First-principles data

Q: What does HSE06+BSE give for Ti2N2O (Cmc21, #36)?
A: The real part of the complex refractive index at 589 nm with excitonic effects is 2.625.

Task: estimate the HSE06+BSE result for chalcopyrite beryllium silicon nitride.
Answer: real part of the complex refractive index at 589 nm with excitonic effects 2.176

Task: estimate the HSE06+BSE result for Sr2ZnO2Br2 (C2/m).
Answer: real part of the complex refractive index at 589 nm with excitonic effects 2.055

Q: What does HSE06+BSE give for ilmenite-type zinc metastannate (R-3, #148)?
A: The real part of the complex refractive index at 589 nm with excitonic effects is 2.074.

Q: What does G0W0+BSE give for cadmium metasilicate (R-3, #148)?
A: The real part of the complex refractive index at 589 nm with excitonic effects is 1.900.
Experimentally, CdSiO3 (orthorhombic) has a refractive index of 1.739 (at 589 nm, single value listed).

Q: What does G0W0+BSE give for Sc2AlF9 (P-3m1, #164) (remark: doubtful: the result may have an error that comes from the set-up or the analysis)?
A: The real part of the complex refractive index at 589 nm with excitonic effects is 1.397.

Q: What does HSE06+BSE give for ordered Al2Ge0.5Sn0.5O5 (Amm2, #38)?
A: The real part of the complex refractive index at 589 nm with excitonic effects is 1.878.

Task: estimate the HSE06+BSE result for MgY2SnO6 (R-3).
Answer: real part of the complex refractive index at 589 nm with excitonic effects 2.064

Task: estimate the G0W0+BSE result for aluminum nitride (F-43m, #216) (+1.5% uniaxial strain along [001]).
Answer: real part of the complex refractive index at 589 nm with excitonic effects 2.182
When unstrained AlN (P63mc) is measured, the refractive index is 2.15 (infrared).

Task: estimate the HSE06+BSE result for Mg3ZnO4 (P4/nmm) (-2.25% biaxial strain in the (001) plane, other dimensions held).
Answer: real part of the complex refractive index at 589 nm with excitonic effects 1.883

Q: What does HSE06+BSE give for AlBN2 (P3m1, #156) (-1% biaxial strain in the (0001) plane)?
A: The real part of the complex refractive index at 589 nm with excitonic effects is 2.265.

Task: estimate the HSE06+BSE result for RbNaMgSe2 (I-4m2, #119).
Answer: real part of the complex refractive index at 589 nm with excitonic effects 2.400

Task: estimate the HSE06+BSE result for MgZnO2 (Pmmn) (-1.5% biaxial strain in the (100) plane).
Answer: real part of the complex refractive index at 589 nm with excitonic effects 1.958

Task: estimate the HSE06+BSE result for Al2B3N5 (Imm2, #44) (+2% biaxial strain in the (001) plane).
Answer: real part of the complex refractive index at 589 nm with excitonic effects 2.197

Task: estimate the G0W0+BSE result for CaZn7O8 (P3m1).
Answer: real part of the complex refractive index at 589 nm with excitonic effects 2.073

Task: estimate the HSE06+BSE result for ordered Sr0.75Ca0.25S (Pm-3m, #221).
Answer: real part of the complex refractive index at 589 nm with excitonic effects 2.398